Simulation summary

crystal, space group, system, method, remark, result
Sn3SiGe4, P-43m, -, DFT (LDA), -, volume per atom 25.8 Å³ per atom
InVC2, P3m1, -, DFT (LDA), -, E_f 0.74 eV atom⁻¹
SiO2, -, "(001) film, about 9 Å thick", DFT-PBE, -, ionization potential 8.13 eV
HfTiO4, I41/amd, "(110) surface, 7.1 Å film", DFT (LDA), doubtful: it includes the strain energy of another functional's geometry, surface energy 1.31 J m-2
tetragonal Sr2AgO4, "I4/mmm, tetragonal", "(0 0 1) face, film thickness 12.5 Å", MACE-MPA-0 (machine-learned potential), -, surface energy 0.62 J m-2
tetragonal MgZnO2, "P-4m2, tetragonal", -, WC, -, Hill shear modulus 36.62 GPa; Young's modulus E in the Hill approximation 100.5 GPa; single-crystal elastic constant C11 205.8 GPa; single-crystal elastic constant C12 73.47 GPa; single-crystal elastic constant C13 121.3 GPa; single-crystal elastic constant C33 142.8 GPa
trigonal Li3FeF6, "P-31m, trigonal", -, optB88-vdW, -, maximum site-projected spin moment 4.137 μB
cubic CdS, "F-43m, cubic", "(1 1 0) face, film thickness 14.4 Å", CHGNet 0.3.0 (machine-learned potential), -, surface energy 0.23 J m-2
Al3InAsSb3, R3m, -, DFT-PBEsol, doubtful, mean high-frequency relative permittivity 13.47
FeSe, -, "(10-10)-oriented slab, approximately 10 Å thick, with Te on the outermost Se sites", DFT (LDA), -, mean density of states in a window of roughly ±0.2 eV centred on EF 1.223 states/eV per atom; spin polarization near the Fermi level -43.32 %; maximum site-projected spin moment 2.035 μB
GeSi3C3Sn, P3m1, "(11-20) surface, 5.0 Å film", revPBE, doubtful: it includes the strain energy of another functional's geometry, surface energy 0.96 J m-2
tetragonal HfSiO, "P4/nmm, tetragonal", "(1 0 0) face, film thickness 4.9 Å", DFT-PBEsol, -, average distance from each atom to its closest neighbor 2.202 Å; extent of the slab's atomic coordinates along the surface normal 3.710 Å; minimum interatomic distance 2.006 Å